DFT results

| formula | space group | system | theory | remark | volume [Å³/atom] |
|---|---|---|---|---|---|
| InGaAlSb3 | Cm | - | r²SCAN | - | 31 |
| Mn1 Ru3 Si3 | Pnma, No. 62 | - | PBE | - | 13 |
| Cd1 O2 Zn1 | P$\bar{6}$m2, No. 187 | - | r²SCAN | - | 14 |
| Zr3TiO8 | Pmm2 | - | rigid-ion Morse (force field) | - | 11 |
| Cl1 P1 Sc2 | Fmmm, No. 69 | P = 3 GPa | PBEsol | - | 18 |
| Sn3Si3N8 | Pm | +1.2% biaxial strain in the (010) plane | PBEsol | - | 13 |
| ZrH4 | Cmcm | - | LDA | - | 9 |
| Nb2NO | R-3m | - | MACE-MPA-0 (machine-learned potential) | doubtful: it relaxed to a cell whose proportions differ from the given one's by over 8% | 11 |
| As1 B2 Sb1 | R3m, No. 160 | - | SevenNet-l3i5 (machine-learned potential) | - | 16 |
| ReMoS6 | P4/mmm | at 4 GPa | PBEsol | - | 24 |
| Al2 Ga2 N3 Sb1 | Pm, No. 6 | - | LDA | - | 14 |
| Mo1 Se2 Te2 W1 | P$\bar{6}$m2, No. 187 | [11$\bar{2}$0] axis strained uniaxially by +2% | rev-vdW-DF2 | - | 23 |